Simulation summary

## Rb3NbO8 in I-42m, no. 121
r2SCAN results
bulk modulus: 34 GPa

## TiMo in Cmmm
revTPSS results
net moment: 0.00 μB/atom

## Zr6P2N in P-62m, no. 189
r2SCAN results
energy of formation: -0.94 eV/atom

## Ti2SrRaO6 in I4mm, no. 107
r2SCAN results
theoretical least direct gap: 2.27 eV
theoretical band gap with spin-orbit coupling: 2.28 eV

## GaCuSr2O3S in P4/nmm, no. 129
perturbation theory (r²SCAN) results
electronic permittivity, as AMSET was given it: 4.9

## AlFePu in C2/m, no. 12
r2SCAN results
shear modulus: 46 GPa
Young's modulus: 116 GPa

## V2CuO6 in P-1, no. 2
r²SCAN+U results
energy of formation: -1.99 eV/atom

## BeCd2Te3 in Cc, no. 9
r²SCAN+rVV10 results
shear modulus: 20 GPa
Young's modulus: 52 GPa